DFT results

Calculations on C15H12N2O2 [P21, monoclinic] with HSE06 yield a theoretical min. direct gap of 3.66 eV and a theoretical band gap including spin-orbit coupling of 3.53 eV.